| compound | space group | system | method | remark | result |
|---|---|---|---|---|---|
| gaseous GaHF⁻ | - | singlet, anion of: fluorohydridogallium | ωB97X-D3(BJ) | - | zero-point energy correction 0.149 eV |
| Si | Fd-3m | Tl on Si's site at the coherent twin boundary on (111), charge -1, relative to its site in the bulk | r²SCAN (VASP) | not checked against measurements | E_site at d = 1.2 Å from the fault center (hexagonal layer) -0.089 eV; E_seg (cubic stacking, 2.0 Å from the fault midplane) -0.029 eV; E_seg (cubic stacking, 4.3 Å from the fault midplane) 0.004 eV; E_seg (cubic stacking, 5.1 Å from the fault midplane) 0.005 eV; E_seg (cubic stacking, 7.5 Å from the fault midplane) -0.001 eV |
| monolayer of GeS isostructural with SnS | - | under +2% uniaxial strain along the armchair direction, zigzag lattice constant fixed, relaxed from a polar initial structure | r²SCAN+rVV10 | not checked against measurements | minimum Ge–S distance for 5-fold coordinated Ge 2.41 angstrom; maximum Ge–S bond length for Ge with coordination number 5 3.56 angstrom |
| reactant complex (RC) for the ligand-exchange reaction IrF6 + SiH3N(CH3)2 → Ir(N(CH3)2)F5 + SiH3F in the gas phase | - | multiplicity = 4 | ωB97X-D3(BJ) | - | d(Ir–F) for the bond broken by the reaction 1.96 angstrom; iridium-fluorine bond order from Mayer analysis for the bond that the reaction breaks 0.56; d(Si–N) for the bond broken by the reaction 1.83 angstrom; silicon-nitrogen bond order from Mayer analysis for the bond that the reaction breaks 0.80; r_Ir–N (bond formed during the reaction) 3.66 angstrom; Ir-N MBO (bond formed on reaction) 0.00 |
| a free-standing (110) film of 8 cation layers cut from monoclinic (P21/c) Hf0.5Zr0.5O2 | - | Hf and Zr in alternate planes, with 3 H2O taken up on each face per 38 Å² cell | r²SCAN+rVV10 | not checked against measurements; sensitive to the arrangement of H | average bond length of 3-fold coordinated O at the surface with the higher vacuum level 2.09 angstrom; average Bader charge of O bonded to 3 cations at the surface with the higher vacuum level -1.30 e; average bond length d of OH with 1 cation neighbor on the higher-vacuum-level side 2.11 angstrom; mean q_Bader of OH bound to 1 cation (face with higher E_vac) -0.70 e; average cation–OH bond length for OH coordinated to 2 cations on the higher-vacuum-level face 2.14 angstrom; mean QTAIM charge of OH bonded to 2 cations at the surface with the higher vacuum energy level -0.68 e |
| fluorinated β-Ga2O3(010) with 11.6 F/nm² | - | ligand transfer F* + AlCl(CH3)2 → Cl* + AlF(CH3)2, which hands Cl to a top Ga atom (originally bonded to 3 F and 2 O; already with 2 Cl in place of as many F), surface unit cell of 1.37 nm² | HSE06-D3(BJ)//r²SCAN+rVV10 | r2SCAN+rVV10 missed its lab check on barriers; a higher saddle may lie on the way; other bonds change too; the ligand ends on another atom; the surface is metastable, as it has a lower form | overall barrier including desorption (largest rise from any state to a later one) 1.54 eV |
| thermal ALD of RuSi on Ru/Si-terminated CsCl-type RuSi(110) from Ru(C6H6)(chd), then SiCl4, then H2 | - | doses: 10 Pa for 2 s then 100 Pa for 10 s then 100 Pa for 10 s, with 5 s purges, chd: 1,3-cyclohexadiene | a mean-field microkinetic model on optB88-vdW//rev-vdW-DF2 (worse than guessing on published processes) | this model missed its lab check; growth from the precursor alone may be false; the model has no sink for the precursor's carbon, so any that stays limits growth; some by-products' volatility is assumed; no growth of RuSi, with solid SiC favoured; that may be false, as this functional puts deposition too far uphill; not yet steady; the lack of growth may be false, as a ligand can't leave in the model | net areal density of Ru atoms added per cycle at 200 °C 0.00 atoms/nm²; net areal density of Si atoms added per cycle at 200 °C 0.00 atoms/nm² |
| α-cristobalite SiO2(101) surface with 4.9 single silanol groups per nm² | - | band of the O-H stretch of hydrogen-bonded OH bonded to Si (one mode per cell) at the reacting site after the step O-H* + RuCp2 → O-Ru(C5H5)* + CpH, 1.6 nm² supercell | rev-vdW-DF2 | not checked against measurements; the product may have lower forms | IR band intensity per simulation cell (electric field along the surface normal) 20 km/mol |
| polar orthorhombic (Pca21) ZrO2 with Ce on 12.5% of the cation sites, with the dopants filling adjacent cation planes in turn, normal to the polar phase's a axis | - | stress-free, Zr28Ce4O64 cell, lowest unconstrained path found for polarization reversal in 32 formula units | HSE06 on r²SCAN+rVV10 geometries | - | theoretical band gap E_g (at the transition state) 3.98 eV |
| reaction HCNH(g) → HNC(g) + H(g) | - | parent molecule: iminomethyl radical | PBE0-D3(BJ)//ωB97X-D3(BJ) | not checked against measurements | BDE(0 K) 1.55 eV |
| sinoite (disilicon dinitride oxide) | - | F_O-H_i associate, charge -2, atom: N with 3 Si at 1.69 to 1.90 Å, 2.4 Å from the defect | r²SCAN | - | net Bader charge on N in the ground state -2.27 e; defect-induced change in the Bader charge on nitrogen 0.04 e |
| beta-Si3N4 | P63/m | Re on Si's site, net spin 2 μB at charge +1 and 1 μB at charge 0 | HISS + one-dimensional multiphonon theory with HSE06 coupling | other routes probably dominate; such values missed their lab check badly, and real capture can be far faster | direct non-radiative multiphonon capture cross-section for holes at 300 K, defect initially in charge state 0 6.1e-24 cm² |
| amorphous InGaZnO4 with a low mass density of 5.53 g cm⁻³ | - | O atom (bonded to 2 Ga and 1 Zn at 1.87 to 1.94 Å), quenched structure 4, no defects | HSE06 on r²SCAN geometries | such values missed their lab check; a learned potential made the glass | ¹⁷O C_Q 5.54 MHz |
| bare Si0.5Ge0.5(100), with buckled dimers (p(2×2)) versus amorphous SiO2 with 4.1 OH per nm² | - | initial uptake of SiCl4 with no inhibitor, under 10 Pa of precursor | transition-state theory on optB88-vdW//r²SCAN+rVV10 (no better than guessing on published processes) | r2SCAN+rVV10 missed its lab check on sticking probabilities; first steps on ideal surfaces, not a film's selectivity; one patch of a glass that a learned potential made; the reference surface relaxed to a lower form; the slab has a lower form; this approach missed its lab check on selectivity; uptake on bare SiGe is rough | log10 of the uptake rate on bare SiGe over that on SiO2 (400 °C) 5.4 |
| bare (110) face of molybdenum | - | MoOCl4 adsorbed on a full inhibitor layer of trimethoxy(propyl)silane (bound by Si(nPr)(OMe)3 → SiC5H13O2* + CH2O* + ½ H2; 2.0 per nm²), 1.54 nm² surface unit cell, gas-phase pressure of 10 Pa | transition-state theory on optB88-vdW//r²SCAN+rVV10 | not checked against measurements; with estimated vibrations | log₁₀ of the equilibrium fractional surface coverage of the undissociated molecule at 400 °C, reactions excluded 0.0 |
| O2 on the (111) face of fluorinated bixbyite Y2O3 with 3.1 bridging F/nm² | - | molecular adsorption, coverage 0.52 nm⁻² | RPBE-D3//r²SCAN+rVV10 | not checked against measurements | binding energy to the surface (negative if bound) -0.13 eV |